DFT results

Crystal, Case, Method, Remark, Result
interstitial O in amorphous In-Zn-O with an In/Zn atomic ratio of 1/5, "at a site where it rests at charge 0 as a peroxide ion, with O bonded to In at 2.19 Å, Zn at 2.32 Å, and O bonded to Zn at 1.99 Å, Zn at 2.02 Å, In at 2.34 Å", HSE06 (relaxed in HSE06), "a learned potential made the glass; not checked against measurements, and a related check on crystals missed; one site in one model; includes a lasting rearrangement of the glass", effective Hubbard correlation energy U of the defect -0.10 eV
self-trapped holes (a peroxide at charge +2) in amorphous In-Ga-Zn oxide (In:Ga:Zn = 1:3:6), "on atoms within a few Å of an O site at the top of the valence band, originally bonded to Zn at 1.96 Å, Zn at 1.96 Å, Zn at 2.02 Å, Zn at 2.04 Å", r2SCAN meta-GGA, "a learned potential made the glass; not checked against measurements, and a related check on crystals missed; a single hole may be bound too weakly; one site in one model; a lower form of another sort isn't counted; the holes would rather be in the valence band", effective Hubbard correlation energy U of the defect -0.47 eV
peroxide center from intrinsic hole trapping (q = +2) in amorphous indium-gallium-zinc oxide with a metal atom ratio of 3:1:1, "on atoms within a few Å of an O site at the top of the valence band, originally bonded to Zn at 1.93 Å, In at 2.15 Å, In at 2.22 Å, In at 2.26 Å", r2SCAN meta-GGA, "a learned potential made the glass; not checked against measurements, and a related check on crystals missed; a single hole may be bound too weakly; one site in one model; includes a lasting rearrangement of the glass; the holes would rather be in the valence band", effective Hubbard correlation energy U of the defect -0.10 eV
Si dangling bond (backed by three O) near the interface of SiO2 on Si(001) under 1.5% biaxial tension, 3.6 Å into the amorphous SiO2 from interface 2, HISS, one site in one model; the same calculation in HSE06 missed its lab check, "disproportionation energy U_eff for 2 D^q → D^(q+1) + D^(q−1), q = 0 1.98 eV"
N vacancy close to the Si3N4/GaN interface for the two polar orientations of GaN, "4.0 Å into the amorphous Si3N4 from interface 2, the N face, (000-1), of GaN against Si3N4, at a site bonded to 3 Si", HISS, one site in one model; the defect moves or rebonds away from this site; the same calculation in HSE06 missed its lab check, "disproportionation energy U_eff for 2 D^q → D^(q+1) + D^(q−1), q = 0 -1.13 eV"
interstitial hydrogen near the interface between amorphous HfO2 and the underlying amorphous InGa3Zn2O8, "3.3 Å into the amorphous InGa3Zn2O8 from interface 2, bonded to 1 O at charge +1, bonded to 1 O at charge -1", TASK, "one site in one model; includes a wider rearrangement of the stack; the H stays a proton, with its electrons on the stack's own atoms; not converged with the cell's size; a charge may be bound only by the small cell; its depth differs with its charge; the same calculation in HSE06 missed its lab check", "disproportionation energy U_eff for 2 D^q → D^(q+1) + D^(q−1), q = 0 -1.73 eV"
O interstitial in 5:1:3 (In:Ga:Zn) amorphous In-Ga-Zn oxide, "at a site where it rests at charge 0 as a peroxide ion, with O bonded to Ga at 1.92 Å, In at 2.46 Å, In at 2.61 Å, and O bonded to Zn at 2.11 Å, In at 2.15 Å", r2SCAN meta-GGA, "a learned potential made the glass; not checked against measurements, and a related check on crystals missed; a single hole may be bound too weakly; one site in one model", effective Hubbard correlation energy U of the defect 0.01 eV
molecule of O2 occupying an interstice in an amorphous oxide of In and Zn in the atomic ratio 2:1, mean over sites beside voids, HSE06 hybrid DFT, "a learned potential made the glass; not checked against measurements, and a related check on crystals missed", effective Hubbard correlation energy U of the defect 0.37 eV